Simulation summary

Task: estimate the DFT (PBEsol) result for O in the asymmetric 52.2° Σ75 GB with boundary planes (3 -4 0) and (2 -11 10) in CsCl-structure NiAl (lowest-energy configuration found, 1.63 solute atoms/nm²) (remark: not checked against measurements; the solute changed the boundary's structure; a lower structure may exist; may depend on the cell's size).
Answer: segregation energy from its most stable site in bulk NiAl (negative if bound) (mean per solute atom) -2.45 eV